Computed values

1. Ag2Al (Cm), (010) surface plane, 8.7 Å thick film: HISS (remark: doubtful: it includes the strain energy of another functional's geometry) γ_surf 1.0 J m⁻²
2. SrPtTeO6 (P312), (11-20) surface, 5.2 Å film: LDA (remark: doubtful: it includes the strain energy of another functional's geometry) γ_surf 1.5 J m⁻²
3. NbNi2Al3 (P4/mmm), (110) surface plane, 8.1 Å thick film: HSE06 (remark: doubtful: it includes the strain energy of another functional's geometry) γ_surf 1.9 J m⁻²
4. CrCoPt2 (I4/mmm), (100) surface, 5.6 Å film: LDA (remark: not the ground state; doubtful: it includes the strain energy of another functional's geometry) γ_surf 3.1 J m⁻²